Simulation summary

* intermetallic ScPtPdIn (F-43m, #216), (110) facet, 9.2 Å thick: r2SCAN+SOC work function φ 4.1 eV
* intermetallic La₂Rh₃AuGa₄ (P-4m2, #115), neutral Rh vacancy (VRh) (4-fold site), 30-site supercell: DFT-LDA electronic density of states near the Fermi level (within about 0.4 eV) 0.700 states/eV per atom
* Cd₅Zn₂S₆Se (R3m, #160): r2SCAN meta-GGA length of lattice vector a 4.078 Å, c 70.41 Å
* Sn₄TeSe₃ (Pm-3m, #221): r2SCAN meta-GGA ρ_calc 6.118 g cm⁻³, nearest-neighbor distance averaged over all atoms 3.054 Å, length of lattice vector a 6.107 Å, average nearest-neighbor distance around Te (CN = 6) 3.054 Å, average nearest-neighbor distance around Se (CN = 6) 3.054 Å
* intermetallic Ta₉Nb₂ (C2/m, #12), (001) facet, 10.9 Å thick: v2-sregTM electronic density of states near the Fermi level (within about 0.2 eV) 1.330 states/eV per atom
* intermetallic Ni₂AgAl₃ (P4/mmm, #123), (110) facet, 10.2 Å thick: rev-vdW-DF2 (remark: doubtful: it includes the strain energy of another functional's geometry) surface energy σ 1.5 J/m²
* diplatinum silicide (P31m, #157), substitutional Au on the Pt site (AuPt) (11-fold site), substituted fraction x = 1/18: DFT (PBEsol) electronic density of states near the Fermi level (within about 0.4 eV) 0.141 states/eV per atom
* NiPt, (001) film, about 8 Å thick, with Ru for the outermost Ni: r2SCAN meta-GGA (remark: doubtful) net spin moment 0.9 Bohr magnetons per atom
* intermetallic Ir₅Al₆ (Immm, #71): SevenNet-0 (machine-learned potential) GH 32.04 GPa, aggregate Young's modulus Y (VRH) 90.30 GPa, Poisson's ratio (Voigt–Reuss–Hill average) 0.409, longitudinal sound velocity vl (polycrystalline) 4.251 km/s, transverse wave speed cT in a polycrystalline solid 1.669 km/s, ΘD (elastic) 229.7 K
* rhombohedral KO₃I, (11-20) facet, 6.2 Å thick: PBEsol+D3(BJ) valence band maximum below the vacuum level 6.2 eV
* Y5Co2Si (Fmmm), Zn substituting for Co (site 1 of 2), 1 in 8: DFT (PBEsol) electronic density of states near the Fermi level (within about 0.4 eV) 1.010 states/eV per atom
* Hf₃Rh₂CuGaAl₂ (Cm, #8): r2SCAN+SOC electronic density of states near the Fermi level (within about 0.4 eV) 0.332 states/eV per atom